First-principles data

Q: What does HSE give for Zn on Al's site in wurtzite AlN (space group P63mc) (charge +1, spin 1, about Cs symmetry, nucleus: N with 3 Al at 1.91 Å and 1 Zn at 2.15 Å, with the most spin, mean of 2 alike)?
A: The net p spin on the atom (in its PAW sphere) is 0.382 electrons.

Task: estimate the r²SCAN result for one fluorine atom introduced into the amorphous Ta50N32O18 structure (mean over sampled cells, zero-point vibrations neglected) (remark: not checked against measurements; a site's energy may be too low, if the glass itself settled; a cell of the glass isn't fully settled; the settled glass's own saddles weren't calculated, which makes the barrier unsure; a most stable site has a host atom moved to another place, and a lower one may have been missed; for H in metallic glasses such barriers are mostly above the measured ones; a learned potential made the glass).
Answer: activation energy of diffusion 3.14 eV